## Ca-Cu-Rh compound Ca₂CuRh₃ (R3̄m, rhombohedral)
PET-OMat-S (machine-learned potential) results
arithmetic mean of the Voigt and Reuss shear moduli: 46.82 GPa
VRH-averaged elastic modulus E: 122.6 GPa
C11: 188.2 GPa
C12: 93.84 GPa
C13: 59.86 GPa
C33: 170.0 GPa

## barium lanthanum iridium oxide Ba₂LaIrO₆ (C2/m, monoclinic)
r2SCAN results
unit-cell edge length a: 10.48 angstrom
length of lattice vector b: 6.036 angstrom
c-axis lattice parameter: 6.113 angstrom
density ρ: 7.384 g/cm³
average nearest-neighbor distance: 2.174 angstrom
angle β between the conventional lattice vectors a and c: 125.3 °

## Co-Ga-Al-In compound Co₃GaAl₂In (C2/m, monoclinic)
LDA results
magnetic moment per atom: 0.08 μ_B/atom

## stannite Cu2CdSiTe4 (I-42m), -1.2% biaxial strain in the (110) plane
r2SCAN results
hole conductivity effective mass (directional harmonic mean): 0.203 m0
E_strain: 2.683 meV/atom
mean in-plane stress σ_∥ (positive = tensile): -1.451 GPa

## Cs3MoO3H3 (R3)
PBEsol results
calculated E_gap: 2.85 eV

## ordered Sr₀.₅Ca₀.₅HfO₃ (P4/mmm, tetragonal)
MACE-MPA-0 (machine-learned potential) results
remark: without LO-TO splitting
highest phonon wavenumber at q = 0 (without LO–TO splitting): 825 cm^-1

## Sc₄P₃S (Cmmm, orthorhombic)
vdW-DF-C09 results
average volume per atom: 18.0 A^3/atom

## Mo-Pt-Al compound MoPt₂Al₄ (R3̄m, rhombohedral)
MACE-MPA-0 (machine-learned potential) results
C44: 84.16 GPa
ω_max(Γ) of the simulation cell: 338.1 cm^-1
VRH Poisson's ratio: 0.297
aggregate compressional wave velocity V_P: 5.667 km s⁻¹
transverse acoustic velocity v_T in polycrystalline form: 3.042 km s⁻¹
Debye temperature from elastic constants: 405.1 K

## Li3CuI4 (Amm2)
HSE06 results
heat of formation: -1.18 eV atom⁻¹

## Sc-Pt-Ag compound ScPt₆Ag (P4/mmm, tetragonal)
PBEsol results
average volume per atom: 15.4 A^3/atom

## aluminum copper fluoride AlCuF₆ (R3̄, rhombohedral)
PBEsol results
max. atomic spin moment m_s: 1.144 Bohr magnetons

## Pd-Cu compound PdCu₈ (I4/mmm, tetragonal), +2.4% uniaxial strain along [001]
PBEsol results
average volume per atom: 11.8 A^3/atom

## C₉H₁₁NS₃ (P1, triclinic)
HSE06+D3 results
average volume per atom: 11.5 A^3/atom

## iron copper nitride Fe₃CuN (Pm3̄m, cubic)
PET-OMat-S (machine-learned potential) results
average volume per atom: 10.9 A^3/atom

## Pd-Ni compound PdNi (Cmcm, orthorhombic), spins ferromagnetic
PBEsol results
average volume per atom: 12.7 A^3/atom

## Nb-Fe-Ni compound NbFe₂Ni₅ (I4/mmm, tetragonal), on the lattice of CrFe2Ni5
r2SCAN results
remark: doubtful: it relaxed to a cell whose proportions differ from the given one's by over 8%
electronic DOS in a window of about ±0.2 eV centered on the Fermi energy: 0.661 states/eV per atom
near-E_F spin polarization: -73.47 %
arithmetic mean of the Voigt and Reuss shear moduli: 79.26 GPa
VRH-averaged elastic modulus E: 212.7 GPa
C11: 305.6 GPa
C12: 138.1 GPa

## niobium molybdenum selenide NbMoSe₄ (P3̄m1, trigonal)
LDA results
electronic DOS in a window of about ±0.4 eV centered on the Fermi energy: 0.403 states/eV per atom

## Cu-In compound Cu₇In (Fm3̄m, cubic)
LAK results
remark: doubtful: it includes the strain energy of another functional's geometry
heat of formation: 0.07 eV atom⁻¹

## Ba2IrC6 (Fm-3m)
r2SCAN results
density ρ: 7.277 g/cm³
average nearest-neighbor distance: 2.071 angstrom
unit-cell edge length a: 7.894 angstrom
average first-shell bond length around the C site: 1.681 angstrom

## monoclinic benzene (C₆H₆), at 1 GPa
DSH results
calculated E_gap: 6.79 eV

## cadmium yttrium gallium oxide CdY₂GaO (P4/mmm, tetragonal)
MACE-MPA-0 (machine-learned potential) results
arithmetic mean of the Voigt and Reuss shear moduli: 35.74 GPa
VRH-averaged elastic modulus E: 92.46 GPa
C11: 150.3 GPa
C12: 44.97 GPa
C13: 44.55 GPa
C33: 110.0 GPa

## Lu-Mn-Sn compound LuMn₂Sn₂ (I4/mmm, tetragonal)
HSE06 results
remark: not the ground state
electronic DOS in a window of about ±0.2 eV centered on the Fermi energy: 0.519 states/eV per atom
max. atomic spin moment m_s: 4.392 Bohr magnetons

## Co-Au-In-Bi compound Co₂Au₃In₂Bi (Pmm2, orthorhombic), at 12 GPa
PBEsol results
magnetic moment per atom: 0.19 μ_B/atom

## RbKCu4Cl4I2 (Pm), +4.5% biaxial strain in the (100) plane
r2SCAN results
E_strain: 4.779 meV/atom
mean in-plane stress σ_∥ (positive = tensile): 0.597 GPa